Compound, Symmetry, Case, Theory, Remark, Substitutional energy [eV]
ScW₂Al₄, I4/mmm, "indium substitutional on aluminum, 1/16 substitution", PET-OMat-S (machine-learned potential), -, 1.1
Ag₅In, R32, "magnesium substitutional on indium, 1/4 substitution", PBEsol, -, -0.4
fluorite-type PtSn2, Fm-3m, "Zr substituting for Sn, 1 in 16", r2SCAN, doubtful, -1.6
Ti₂TaNbC₄, P4mm, "hafnium substitutional on titanium (site 1 of 2), 1/8 substitution", optB88-vdW, doubtful: it includes the strain energy of another functional's geometry, 0.0
Hg₃ZnSTe₃, R3m, "lithium substitutional on zinc, 1/4 substitution", r2SCAN, -, -0.4
Sr₄SbP₂, I4̄2d, "arsenic substitutional on antimony, 1/4 substitution", PBEsol, -, -0.3
NiO (nickelous oxide), R3̄m, "tellurium substitutional on nickel, 1/14 substitution", r2SCAN, -, 6.2
BeZnSe2, P-4m2, "Cl substituting for Se, 1 in 16", PBEsol, -, 1.8
SrCa₂ZnO₄, Cmcm, "aluminum substitutional on zinc, 1/4 substitution", PET-MAD-S 1.6 (machine-learned potential), -, -2.2
RuNi4Al5, P4/mmm, "Cd substituting for Al (site 3 of 3), 1 in 20", vdW-DF2, -, 1.9
TiCoSi, P6̄2m, "hafnium substitutional on titanium, 1/9 substitution", PBEsol, -, 0.1
Sc₆SnSe₅, C2/m, "aluminum substitutional on scandium (site 1 of 2), 1/24 substitution", HSE06, doubtful: it includes the strain energy of another functional's geometry, 2.4
Rb₂KInF₆, I4/m, "germanium substitutional on indium, 1/4 substitution", r²SCAN+rVV10, -, 2.6
VW2B2, P4/mbm, "Ti substituting for V, 1 in 6", SOGGA11, doubtful: it includes the strain energy of another functional's geometry, -0.1
L10 VRh, -, "hafnium substitutional on vanadium, 1/16 substitution", PBEsol, -, -0.6
Ti₃VC₂N₂, P4/mmm, "tin substitutional on vanadium, 1/4 substitution", HSE06, -, 5.7
ordered GaP₀.₅As₀.₅, P1, "aluminum substitutional on gallium (site 3 of 4), +2% equibiaxial strain in (010) ∥ cubic {110}, replacing 1 in every 16", PBEsol+D3, doubtful: it includes the strain energy of another functional's geometry, -0.3
AuSiAs, P1, "phosphorus substitutional on silicon (site 2 of 2), 1/12 substitution", PBEsol, -, 0.2
4H-Ge, P63/mmc, "Te substituting for Ge (site 2 of 2), 1 in 72", BEEF-vdW, doubtful: it includes the strain energy of another functional's geometry, 0.8
ZrNbTe₄, P3̄m1, "chromium substitutional on niobium, 1/4 substitution", r²SCAN+rVV10, doubtful, 0.4
Y₂C₃N₆, C2/m, "selenium substitutional on nitrogen (site 3 of 3), 1/18 substitution", r2SCAN, -, 3.9
ZnGePAs, Cc, "Te substituting for P, 1 in 8", PBEsol, doubtful, 0.9
In₄PAsSb₂, Amm2, "tellurium substitutional on arsenic, 1/4 substitution", HSE06, doubtful: it includes the strain energy of another functional's geometry, 0.4
kesterite CZGeS, I4̄, "rhodium substitutional on copper (site 1 of 2), 1/10 substitution", PBEsol, -, 1.7